[PET-OMAD-S (machine-learned potential)] phenacite-type Ge3N4, biaxial ε∥ = -3.6%, (0001) plane: V/N = 12 Å^3/atom
[PET-OMat-S (machine-learned potential)] Fe2IrNi (space group P4/mmm): V/N = 13 Å^3/atom
[PBE+U] LiLaV3O8 (space group P3): V/N = 12 Å^3/atom
[PET-OMat-S (machine-learned potential)] ordered Al0.5Ga0.5P0.5As0.5 (space group I212121): V/N = 22 Å^3/atom